First-principles data

Task: estimate the HSE06 result for triclinic C12H8CdN2O5 [P-1, #2].
Answer: calculated least direct gap 3.64 eV and calculated band gap with spin-orbit coupling 3.51 eV